* rhombohedral Ca2SrSbO6 (space group R-3): r2SCAN D(EF) with spin-orbit interaction 0.61 per eV per atom
* rhombohedral Mn7W6 (space group R-3m): r2SCAN mean atoms-in-molecules (AIM) basin volume for W 16.6 Å^3, mean atoms-in-molecules (AIM) basin volume for Mn 11.3 Å^3